Computed values

Calculations on monoclinic V2CrRh5 [Cm, no. 8] with OFR2 (remark: doubtful) yield a net spin moment of 0.1 μB per atom. With r²SCAN+D4, we obtain for monoclinic C16H28CuN2O2 [C2/c, no. 15] a net spin moment of 0.0 μB per atom. Calculations on tetragonal NpSn3 [P4/mmm, no. 123] ((100)-plane biaxial strain: +1%) with LDA yield a net spin moment of 0.0 μB per atom. Calculations on orthorhombic Mn2CrPd6 [Fmmm, no. 69] with PBEsol yield a net spin moment of 1.3 μB per atom.